Computed values

Task: estimate the r²SCAN result for ScSbO4 (C2/c).
Answer: effective mass of holes at 16° to the c-axis 2.5 m0, b-axis hole effective mass 5.1 m0 and valence-band hole effective mass at an angle of 16° to the reciprocal axis a* 5.8 m0

Task: estimate the r2SCAN+rVV10 result for trigonal AgMgBr₃ (#162).
Answer: hole effective mass mh* in the (001) plane 1.2 m0 and effective hole mass along the crystallographic c axis 12 m0